Simulation summary

crystal, space group, system, method, remark, result
Al2PAs, #8, [100] axis strained uniaxially by +0.5%, GGA-PBEsol, -, lattice constant a 13.13 Å; lattice constant b 3.940 Å; lattice constant c 6.813 Å; density 3.061 g/cm³; mean distance to the nearest neighbour 2.393 Å; shortest distance from Al to its first shell of neighbours 2.370 Å
YHg, Pm-3m, -, GGA-PBEsol, "doubtful: the average over energy may be far from the value at the Fermi level itself, and can even change the other way", density of states within about 0.2 eV of the Fermi level 1.143 states/eV per atom
GeSi3O8, #149, "P312 ordering, 50% unlike pairs", GGA-PBE, doubtful: it includes the strain energy of another functional's geometry, energy of formation -2.25 eV per atom
InLaTe3, #156, -, PBE+D3(BJ), -, elastic constant C33 38.41 GPa; elastic constant C44 12.13 GPa; Poisson's ratio (Hill average) 0.345
SnSi3Ge4, Amm2, -1.2% uniaxial strain along [010], MACE-MPA-0 (machine-learned potential), -, "energy relative to the unstrained cell 0.917 meV/atom; uniaxial stress, positive in tension -1.059 GPa"
Al2TaNbS8, C2, -1.5% biaxial strain in the (001) plane, MACE-MPA-0 (machine-learned potential), -, "energy relative to the unstrained cell 1.244 meV/atom; mean in-plane stress, positive in tension -0.482 GPa"
CSi7, Amm2, at 1.5 GPa, GGA-PBEsol, -, density of states within about 0.2 eV of the Fermi level 0.117 states/eV per atom
AlNb6P, #200, -, GGA-PBEsol, -, density 7.840 g/cm³; mean distance to the nearest neighbour 2.581 Å; lattice constant a 5.070 Å; mean distance from the P site to its 12 nearest neighbours 2.826 Å
AlBaGe, #187, -, PET-MAD-S 1.6 (machine-learned potential), -, energy of formation -0.59 eV per atom
InBSb2, #115, [001] axis strained uniaxially by -1.5%, r²SCAN, doubtful, density of states within about 0.2 eV of the Fermi level 0.067 states/eV per atom
GeSn3O8, #12, -, r²SCAN, -, mean electron mass 0.22 electron masses
Zr2VC, P63/mmc, -, GGA-PBE, -, net moment 0.28 μB per atom